| Crystal | Symmetry | System | Method | Remark | Result |
|---|---|---|---|---|---|
| AlOs | Pm$\bar{3}$m | N-vacancy pair ($\mathrm{N_{i}}$–$\mathrm{V_{Os}}$) | GGA-PBEsol | not checked against measurements; a lower pair with a displaced host atom isn't counted | formation energy relative to the most stable N site in the extreme Os-rich limit, where a native defect has zero formation energy 1.52 eV; formation energy relative to the most stable N site in the extreme Al-rich limit, where a native defect has zero formation energy 0.44 eV; relative formation energy of N (most stable site = 0) at chemical potentials midway between the two limits 0.98 eV |
| CaAl$_4$ | I4/mmm | N-vacancy pair ($\mathrm{N_{i}}$–$\mathrm{V_{Al}}$), vacancy on the 4e Al site, in a hole beside the vacant site | GGA-PBEsol | not checked against measurements | formation energy relative to the most stable N site in the extreme Al-rich limit, where a native defect has zero formation energy 0.48 eV; formation energy relative to the most stable N site in the extreme Ca-rich limit, where a native defect has zero formation energy 0.00 eV; relative formation energy of N (most stable site = 0) at chemical potentials midway between the two limits 0.22 eV |